Computed values

MACE-MPA-0 (machine-learned potential) run on ScPt2Ga in Cmcm finished: bulk modulus = 142 GPa
HSE run on GaBN2 in #156, (0001) in-plane biaxial strain of -2% finished: theoretical band gap = 4.58 eV
PET-OMat-S (machine-learned potential) run on Ni5CuGa4 in #123 finished: formation energy = -0.30 eV/atom
MS0 run on Mg2BeZn2Te5 in I-4m2 finished: volume = 29.2 Å³/atom